tetragonal zinc vanadium oxide (Zn2VO4) (space group P4_122, No. 91) by DFT (r2SCAN) (remark: the magnetic order is undecided) → magnetic moment per atom 0.1 μ_B/atom